Calculated properties

Within rev-vdW-DF2, SiMe2(NMe2)2 adsorbed on bare Rh(111) (coverage 1.01 per nm², intact) is found to have a length of the shortest adsorbate-to-surface N-Rh bond of 2.26 angstrom.